Compound; Symmetry; Theory; S-wave velocity of the polycrystalline material [km/s]; θ_D^el [K]
Ag₃TaSe₂Te₂; Cmm2; r²SCAN; 1.309; 137.5
SrBiSe₃; C2/m; PBEsol; 1.474; 155.7
InGa2AlSb4; Cm; PBEsol; 2.277; 242.4
Pt₂CuZn; Cmmm; HSE06; 2.059; 286.3
AlGaSe₅; I4̄; PBEsol; 2.201; 250.4
ordered Cs₀.₂₅Rb₀.₂₅K₀.₅CdAs; C2/m; PBEsol; 1.922; 201.9
BaCaPbBi; Pmmm; PBEsol; 1.555; 160.5
CuAg₂Al₃O₆; C2/m; r²SCAN; 3.485; 528.8
MgGdPtGe₂; I4̄m2; HSE06; 2.536; 315.4
Ca3SeC3; Cmmm; PBEsol+D4; 3.044; 372.1
ordered BeZnSe₀.₅S₁.₅; Cm; PET-MAD-S 1.6+D3(BJ) (machine-learned potential); 3.487; 446.3
ordered MgAl₁.₅Ga₀.₅O₄; Cm; MACE-MPA-0+D3(BJ) (machine-learned potential); 5.137; 822.9
ordered CdSn₀.₅Si₀.₅As₂; I4̄; LDA; 2.288; 260.6
GdPt₅Al₂; I4/mmm; r²SCAN; 2.104; 279.4
Cu2GaAlSeS3; P1; PET-OMat-S (machine-learned potential); 2.820; 347.4
Cu₄MnSe₄; I4̄2m; PBEsol; 2.094; 264.1